formula  symmetry  functional  mean atomic volume [Å3/atom]
HfRuIrAl  F-43m  DFT-LDA  14.7
Y2TeSeH2  P-6m2  r²SCAN  18.1